{"compound": "wurtzite AlN", "space_group": "P63mc", "system": "Ce on Al's site, neutral, 1 unpaired electron", "method": "HSE06", "distance between Ce and its 3 nearest N neighbours [angstrom]": 2.20, "force constant k of the Ce–N stretch (3 nearest N atoms) [eV/Å²]": 11.2, "4th shortest Ce–N interatomic distance [angstrom]": 2.29, "bond-stretching force constant k between Ce and its 4th closest N atom [eV/Å²]": 8.2}